transition-state theory on ωB97M-V//r²SCAN+rVV10 gives the reaction O-[C4H12NSi]* + HfCp2Cl2 → O-Hf(C5H5)2Cl* + [C4H12NSi]Cl (HfCp2Cl2 = dichlorobis(cyclopentadienyl)hafnium) at a full inhibitor layer of bis(dimethylamino)dimethylsilane (bound by SiMe2(NMe2)2 + H* → SiC4H12N* + C2H7N; 2.1 per nm²) on a-SiO₂ with an OH site density of 4.1 sites/nm² (cell footprint 1.45 nm², gas pressure set to 10 Pa) (remark: not checked against measurements; a higher saddle may lie on the way; one patch of a glass that a learned potential made; the slab has a lower form; with estimated vibrations) a log10 k_fwd (k_fwd in s⁻¹, adsorbed reactant) at 250 °C of -18.1.

transition-state theory on optB88-vdW//r²SCAN+rVV10 gives the reaction SiMe3(NHSiMe3) → hmds* + H* (by N-H scission, opening one of the surface's Si-N bonds; SiMe3(NHSiMe3) = hexamethyldisilazane) on amorphous Si3N4 with 4.3 NH2 and 4.3 NH per nm² (1.16 nm² cell, gas at 10 Pa) (remark: r2SCAN+rVV10 missed its lab check on sticking probabilities; its edge-sharing tetrahedra may be unusually reactive; one patch of a glass that a learned potential made; the saddle covers only part of the step; the slab has a lower form; with estimated vibrations) a log10 k_fwd (k_fwd in s⁻¹, adsorbed reactant) at 250 °C of -9.0.

transition-state theory on optB88-vdW//r²SCAN+rVV10 predicts that the reaction AlMe3 → C3H8Al* + H* (by C-H scission; AlMe3 = trimethylaluminium) at a full inhibitor layer of acetic acid (bound by AcOH → C2H3O2* + ½ H2; 7.6 per nm²) on clean (0001) facet of Ru (cell footprint 1.57 nm², gas pressure set to 10 Pa) (remark: not checked against measurements; from a constrained structure, not a true saddle; the inhibitors move aside, over an unknown barrier; with estimated vibrations) has a log10 k_fwd (k_fwd in s⁻¹, adsorbed reactant) at 250 °C of -18.8.

transition-state theory on rev-vdW-DF2//r²SCAN+rVV10 gives the reaction BCl3 → BCl2* + Cl* on amorphous Al2O3 with 7.2 OH per nm² (1.11 nm² cell, gas at 10 Pa) (remark: this method missed its lab check on sticking probabilities; includes a surface proton's move; one patch of a glass that a learned potential made; other bonds change too; the slab has a lower form) a log10 k_fwd (k_fwd in s⁻¹, adsorbed reactant) at 250 °C of 8.9.

transition-state theory on optB88-vdW//r²SCAN+rVV10 predicts that the reaction Hf(NMe2)4 → HfC8H24N4(H)* (in which the surface's O-H bond parts, with what it took from the surface in brackets; Hf(NMe2)4 = tetrakis(dimethylamido)hafnium) at a full inhibitor layer of pyrrole (bound by pyrrole + OH* → C4H4N* + H2O; 3.3 per nm²), less one molecule per cell, on amorphous HfO2 with 6.7 OH per nm² (1.19 nm² cell, gas at 10 Pa) (remark: not checked against measurements; from a constrained structure, not a true saddle; one patch of a glass that a learned potential made; with estimated vibrations) has a log10 k_fwd (k_fwd in s⁻¹, adsorbed reactant) at 250 °C of 13.0.

transition-state theory on rev-vdW-DF2//r²SCAN+rVV10 predicts that the reaction HfCpCl3 → Hf(C5H5)Cl2* + Cl* (HfCpCl3 = trichloro(cyclopentadienyl)hafnium) at a full inhibitor layer of acetic acid (bound by AcOH → C2H3O2* + ½ H2; 7.4 per nm²), less one molecule per cell, on bare W(110) (1.48 nm² cell, gas at 10 Pa) (remark: not checked against measurements; its electronic state is in doubt; the inhibitors move aside, over an unknown barrier; with estimated vibrations) has a log10 k_fwd (k_fwd in s⁻¹, adsorbed reactant) at 250 °C of -12.8.